Calculated properties

crystal  space group  method  result
Gd3Co2Ge3  Cmcm, No. 63  r2SCAN meta-GGA  5d-projected local density of states at the Fermi level per eV per gadolinium atom 0.29; 4f-projected local density of states at the Fermi level per eV per gadolinium atom 0.022; 3d-projected local density of states at the Fermi level per eV per cobalt atom 0.46; 4s-projected local density of states at the Fermi level per eV per germanium atom 0.011; 4p-projected local density of states at the Fermi level per eV per germanium atom 0.18
La5Au2In  I4/mcm, No. 140  r2SCAN meta-GGA  electronic DOS at the Fermi energy 0.96 per eV per atom
VCr2Ru  F-43m, No. 216  r2SCAN meta-GGA  ε1 at 633 nm 5.8; imaginary part of the dielectric constant at a wavelength of 633 nm 39
Y3CAs  Cmcm, No. 63  r2SCAN meta-GGA  4d-projected local density of states at the Fermi level per eV per yttrium atom 0.64; 2p-projected local density of states at the Fermi level per eV per carbon atom 0.091; 4s-projected local density of states at the Fermi level per eV per arsenic atom 0.003; 4p-projected local density of states at the Fermi level per eV per arsenic atom 0.048
Mg3Pt12Si  P4/mmm, No. 123  r2SCAN meta-GGA  R at λ = 450 nm 63 %; R at λ = 550 nm 64 %; R at λ = 633 nm 62 %; R at λ = 650 nm 61 %
Zn2SiSe4  I-42m  r²SCAN shifted to the HSE06 gap  refractive index extrapolated to infinite wavelength 2.47; ε_inf 6.08; refractive index at 589 nm 2.61; long-wavelength birefringence 0.020; birefringence Δn at 589 nm 0.011; Abbe coefficient 14
NbMn4Pt  F-43m, No. 216  r2SCAN meta-GGA  4d-projected local density of states at the Fermi level per eV per niobium atom 1.02; 3d-projected local density of states at the Fermi level per eV per manganese atom 0.74; 5d-projected local density of states at the Fermi level per eV per platinum atom 0.46
Cs2ReBr2Cl4  I4/mmm, No. 139  r²SCAN+rVV10  energy separation to the next valence band of the same spin 0.00 eV